With r2SCAN meta-GGA, we obtain for Cu₃AlNi₂ (space group P3m1) (in the unit cell of Ru₃AlNi₂) a net spin moment of 0.19 μB per atom.